HSE predicts that $\mathrm{Zn_{C}}$ in carbon (C) (space group Fd-3m, #227) (charge -1, spin 1/2, about C3v symmetry, nucleus: C with 4 C at 1.51 to 1.56 Å, 4.15 Å from the atom with the most spin, mean of 3 alike) has a principal ¹³C hyperfine value (smallest in size) of 1.79 MHz, a principal ¹³C hyperfine value (middle in size) of 2.17 MHz, a principal ¹³C hyperfine value (largest in size) of 7.54 MHz and a core-polarization part of the isotropic ¹³C hyperfine coupling of -1.42 MHz. HSE gives F on C's site next to vanadium (V, which isn't a vacancy) on Si's site in 4H-SiC (space group P63mc) (4H polytype, charge +1, spin 3/2, on the hexagonal site of C and the quasi-cubic site of Si, about C1 symmetry, nucleus: C with 3 Si at 1.85 to 1.86 Å and 1 V at 2.03 Å, 2.03 Å from the atom with the most spin) (remark: this charge is never the stable one; a state with opposed spins is lower; the ground state is unsure) a principal ¹³C hyperfine value (smallest in size) of -10.5 MHz, a principal ¹³C hyperfine value (middle in size) of -11.0 MHz, a principal ¹³C hyperfine value (largest in size) of -11.5 MHz and a core-polarization part of the isotropic ¹³C hyperfine coupling of 1.52 MHz.